{"formula": "AlCuTi2", "sg": "Pmmm, orthorhombic", "case": "neutral Ti antisite on the Cu site (Ti_Cu), pure-element reservoirs, 32-atom supercell", "xc": "WC", "remark": "doubtful: it includes the strain energy of another functional's geometry", "defect formation enthalpy ΔH_f [eV]": 0.41}